We ran PBE+D3(BJ) on a neutral H_i center in ordered Mg0.75Zn0.25O (P4/mmm) (32-atom supercell at +1.6% equibiaxial strain parallel to (001), pure elements as reservoirs) (remark: doubtful: it includes the strain energy of another functional's geometry) and found that its formation energy E_f is 2.80 eV. We ran MACE-MPA-0 (machine-learned potential) on a neutral V_O center (site 3 of 4) in TiHf2SiO8 (Cmm2) (24-atom supercell, elemental reference states) and found that its formation energy E_f is 4.95 eV.